Simulation summary

DFT-PBE predicts that LiCaP in P-62m has a magnetic moment per atom of 0.00 μB/atom.